Calculated properties

| Compound | Case | Theory | Remark | Lower estimate of log10 of the relative uptake rate, W(110) vs. SiO₂, at T = 350 °C | Upper limit of log10(R_W(110)/R_SiO₂) for uptake at 350 °C |
|---|---|---|---|---|---|
| clean (110) surface of tungsten in comparison with amorphous SiO₂ bearing 4.1 OH per square nanometer | initial uptake of bis(cyclopentadienyl)dimethylhafnium after the inhibitor 3-hexyne (100 Pa; a full layer wherever it stays), precursor pressure at the surface 10 Pa | transition-state theory on optB88-vdW//r2SCAN+rVV10 (no better than guessing on published processes) | r2SCAN+rVV10 missed its lab check on sticking probabilities; first steps on ideal surfaces, not a film's selectivity; one patch of a glass that a learned potential made; the limits are for a further step that takes 1 s or no time; the slab has a lower form; this approach missed its lab check on selectivity; uptake on W(110) may be too low | -27.1 | -25.6 |